DFT results

Compound	Symmetry	System	Method	Principal ¹³C hyperfine coupling constant of smallest magnitude [MHz]	Intermediate-magnitude principal value of the ¹³C hyperfine tensor [MHz]	¹³C hyperfine principal value Azz (largest in magnitude) [MHz]	Part of the ¹³C hyperfine constant a_iso due to core-electron spin polarization [MHz]
4H-silicon carbide	-	Mg-Mg pair (Mg_Si–Mg_Si), 4H polytype, charge -1, spin 3/2, on the hexagonal site of Si and the quasi-cubic site of Si, about C1 symmetry, nucleus: C with 3 Si at 1.82 to 1.84 Å and 1 Mg at 2.09 Å, 3.24 Å from the atom with the most spin	HSE06 hybrid DFT	4.71	5.83	16.3	-4.58
cubic diamond (carbon)	-	substitutional Co atom, charge 0, spin 1/2, about C2v symmetry, nucleus: C with 3 C at 1.51 to 1.52 Å and 1 Co at 1.75 Å, 1.75 Å from the atom with the most spin, mean of 2 alike	HSE06 hybrid DFT	-15.3	-17.6	-22.4	4.16
monoclinic zirconium dioxide	-	C-Cl pair (C_O–Cl_O), charge -2, spin 1/2, on the O site with 4 Zr at a mean 2.21 Å and the O site with 3 Zr at a mean 2.09 Å, about C1 symmetry, nucleus: C with 4 Zr at 2.13 to 2.21 Å, part of the defect, 4.83 Å from the atom with the most spin	HSE06 hybrid DFT	-0.11	-0.17	-0.38	0.06
α-aluminum oxide	-	C-Y pair (C_Al–Y_Al), charge 0, spin 1/2, about C1 symmetry, nucleus: C with 3 O at 1.38 to 1.39 Å, part of the defect and with the most spin	HSE06 hybrid DFT	316	317	552	-85.0
wurtzite aluminum nitride	P63mc	C-Ga pair (C_N–Ga_Al), charge 0, spin 1/2, about C1 symmetry, nucleus: C with 1 Ga at 1.93 Å and 3 Al at 1.94 to 2.04 Å, part of the defect and with the most spin	HSE06 hybrid DFT	-32.3	-32.6	135	-62.5